We ran MACE-MPA-0+D3(BJ) (machine-learned potential) on CdBi2S4 (space group R-3m) and found that its volume is 24.1 Å³/atom.